DFT results

Li4CuNBrCl (Imm2) by HSE06 => mean atomic volume 16.4 Å³ per atom
Ti4C3 (Cmmm, No. 65) by GFN1-xTB (tight binding) => mean atomic volume 11.1 Å³ per atom
ordered In0.25Ga0.25Al0.5N (Amm2, No. 38) by PBEsol => mean atomic volume 11.9 Å³ per atom
K3RbMgAs2 (R3m, No. 160) by r2SCAN => mean atomic volume 40.1 Å³ per atom
LiHg2TlSe2S2 (C2, No. 5) by GAM => mean atomic volume 28.9 Å³ per atom
Ba4SbTe2I (I4/mmm, No. 139) by r2SCAN+D3(BJ) => mean atomic volume 43.9 Å³ per atom
CaMgRh2N2 (Fmmm) by AM05 => mean atomic volume 14.2 Å³ per atom
InAl2As2Bi (Pm, No. 6) by r2SCAN => mean atomic volume 27.4 Å³ per atom
CaGaAlS4 (Cmcm, No. 63) by r2SCAN => mean atomic volume 22.8 Å³ per atom
Zr2TaSi6 (C222, No. 21) by vdW-DF2 => mean atomic volume 17.0 Å³ per atom
MgZn2As2 (C2/m, No. 12) by PBEsol => mean atomic volume 18.7 Å³ per atom
Mo3PdSe8 (R-3, No. 148) by PBEsol => mean atomic volume 19.2 Å³ per atom